Simulation summary

A neutral Sb atom on N's site in AlN(0001) covered with H (H on three top atoms in four, 1.00 nm² cell) was studied in HSE06-D3(BJ)//r2SCAN+rVV10 (remark: r2SCAN+rVV10 missed its lab check; includes a rearrangement of the surface), where its segregation energy from the sixth atomic layer to the fourth atomic layer (negative if favourable) equals -0.84 eV.